cubic ordered Cd$_{0.25}$Zn$_{0.75}$Se (P$\bar{4}$3m, cubic), In-for-Cd substitution, 1-in-4 replacement / SevenNet-l3i5 (machine-learned potential) / substitution energy E$_{sub}$: 0.02 eV
rhombohedral ordered Ge$_{0.75}$Si$_{0.25}$O$_2$ (R$\bar{3}$, rhombohedral), Ga-for-Ge substitution, 1-in-6 replacement / SevenNet-l3i5 (machine-learned potential) / substitution energy E$_{sub}$: 0.50 eV
monoclinic Sc$_3$B$_5$As$_8$ (Pm, monoclinic), C-for-As substitution (site 8 of 8), 1-in-16 replacement / PBE+rVV10L (remark: doubtful: it includes the strain energy of another functional's geometry) / substitution energy E$_{sub}$: 1.87 eV
Ba3Ac (P63/mmc), Sr substituting for Ba, 1 in 18 / DFT (PBEsol) / substitution energy E$_{sub}$: 0.01 eV
orthorhombic ordered Hf$_{0.25}$Ti$_{0.75}$Si$_2$ (C222, orthorhombic), Ga-for-Si substitution (site 1 of 3), 1-in-16 replacement / PET-OMat-S (machine-learned potential) / substitution energy E$_{sub}$: 0.48 eV
Sb2STe2 (P3m1), P substituting for S (site 2 of 3), 1 in 9 / PET-OMAD-S+D3(BJ) (machine-learned potential) / substitution energy E$_{sub}$: 0.90 eV
trigonal CSi$_5$ (P3m1, trigonal), Co-for-Si substitution (site 2 of 5), 1-in-20 replacement / DFT (PBE) / substitution energy E$_{sub}$: 0.68 eV
cubic Nb$_2$Cd$_3$P$_4$ (P$\bar{4}$3m, cubic), Ag-for-Cd substitution, 1-in-12 replacement / PET-MAD-S 1.6 (machine-learned potential) / substitution energy E$_{sub}$: 0.05 eV